First-principles data

| Formula | Space group | System | Theory | Result |
|---|---|---|---|---|
| Si6CGe5 | Pm | H-on-Ge substitution (HGe) (site 2 of 5), 1/20 substitution | r2SCAN | lattice constant a 6.522 Å; unit-cell parameter b 3.737 Å; unit-cell edge length c 9.297 Å; average nearest-neighbor distance at the 4-coordinate dopant site 2.290 Å; relative variation of the volume per atom -1.634 % |
| MoZnInF6 | P312 | (11-20) surface, 11.0 Å film | HSE06 | mean distance to the closest neighbouring atom 2.062 Å; vertical distance between the film's topmost and bottommost nuclei 10.27 Å; minimum atomic pair distance r_min 1.867 Å |